## cubic antiperovskite CMgNi3, -0.8% (001) biaxial strain
GGA-PBEsol results
crystal density: 6.634 g/cc
average nearest-neighbour interatomic distance: 2.032 Å
minimum distance from Ni to its nearest neighbors: 1.872 Å
maximum first-shell Ni–neighbour separation r_max: 1.897 Å
strain perpendicular to the (001) plane: 0.519 %

## inverse perovskite InNSc3
PET-MAD-S 1.6 (machine-learned potential) results
remark: without LO-TO splitting
highest Γ-point phonon frequency: 452 cm⁻¹

## Al2GaS6Sc (space group R3)
GGA-PBE results
crystal density: 3.178 g/cc
average nearest-neighbour interatomic distance: 2.422 Å
lattice constant a: 6.231 Å
c: 16.83 Å
average of the 6 shortest interatomic distances from the Sc site: 2.560 Å

## CN3Zr4 (space group Pm-3m), +2.4% biaxial strain parallel to (001), zero out-of-plane strain
GGA-PBE results
near-Fermi-level density of states (DOS, window half-width ≈ 0.2 eV): 0.304 states/eV per atom